DFT results

At the harmonic transition-state theory on optB88-vdW//rev-vdW-DF2 level, the elementary step RuO₄* → RuO₃* + O* on CH₃-covered Ru(0001) with 5.9 preadsorbed CH₃ per nm² (supercell area of 1.02 nm²) (remark: the same calculation in rev-vdW-DF2 missed its lab check on clean surfaces' barriers; an adsorbed state may be short-lived; it may split as it lands; may be too fast, as any rise to the separated fragments isn't counted) shows a log10 of the rate constant of the forward reaction in s⁻¹ at 200 °C of 12.4, a log10 of the rate constant of the forward reaction in s⁻¹ at 300 °C of 12.4 and a log10 of the rate constant of the forward reaction in s⁻¹ at 400 °C of 12.5.
According to harmonic transition-state theory on rev-vdW-DF2, NH₃* + F* → NH₂* + HF* over Rh(111) at an F precoverage of 11.9 per nm² (supercell area of 1.01 nm²) (remark: this method missed its lab check on clean surfaces' barriers; the barrier may be too high, as the path starts above the reactants' lowest state; the saddle has no imaginary mode on a rigid slab) has a log10 of the forward rate coefficient in s⁻¹ per surface site at 200 °C, for unit coverages of the reactants of -1.7, a log10 of the forward rate coefficient in s⁻¹ per surface site at 300 °C, for unit coverages of the reactants of 1.0 and a log10 of the forward rate coefficient in s⁻¹ per surface site at 400 °C, for unit coverages of the reactants of 2.8.